DFT results

trigonal BeZn₂S₃ (11-20) (space group #156), 7.3 Å thick layer by DFT-LDA -> ionization potential 6.41 eV
tetragonal LiAgF₂ (110) (space group #122), 7.3 Å thick layer by HSE06@PBE -> ionization potential 7.78 eV